Computed values

At the LDA level, a (001) film of VW2 (around 13 Å thick, {110} surface in the parent cubic setting, substitutional Mo on the outermost W sites) shows a density of states within about 0.2 eV of the Fermi energy of 0.716 states/eV per atom. At the PBE level, a (001)-oriented GeSiO4 surface (P21/c, #14) (film thickness 9.4 Å) shows an avg. NN distance r_NN of 1.738 Å, a geometric slab thickness excluding atomic radii of 8.884 Å and a shortest interatomic distance of 1.641 Å. At the LDA level, a (001)-oriented Co3Ni2Si10 surface (C2/m, #12) (film thickness 8.0 Å) shows an E_vac − E_F of 5.3 eV. At the LDA level, a neutral Cu interstitial in HgZnSeTe (R3m) (28-atom cell, from the pure elements) (remark: doubtful) shows a ΔE_f of 1.1 eV. At the PBEsol level, a (11-20)-oriented Si2CGe surface (R3m, #160) (film thickness 6.9 Å) shows an E_vac − E_F of 4.5 eV. At the r2SCAN+SOC level, the (001) surface of PdSn (Pnma) (6.3 Å film) shows an E_vac − E_F of 4.3 eV. According to PBE, a (11-20)-oriented GaAlP2 surface (R3m, #160) (film thickness 5.8 Å) has an IP of 5.5 eV. At the SevenNet-l3i5 (machine-learned potential) level, WCrN2 (I4mm, #107) shows a mean atomic volume of 11 Å³ per atom. According to PBE, a (100)-oriented CoB surface (Pnma, #62) (film thickness 7.7 Å) has an E_vac − E_F of 4.3 eV. At the WC level, a substitutional Ga impurity at the Al site in Ti2AlN (P63/mmc, #194) (25% Ga-doped) shows a density of states within about 0.4 eV of the Fermi energy of 0.441 states/eV per atom. According to PBEsol, Sr2Pd3Pt (R-3m, #166) has a formation energy from the elements of -0.7 eV/atom. According to PBE+D3(BJ), a sheet of Sb2STe2 (R3m, #160) (3 monolayers) has an avg. NN distance r_NN of 2.900 Å, a thickness excluding van der Waals radii of 26.45 Å and an average interlayer distance d of 9.664 Å. At the PBE level, ZrGe2 (P21/m, #11) shows a density of states within about 0.4 eV of the Fermi energy of 0.272 states/eV per atom.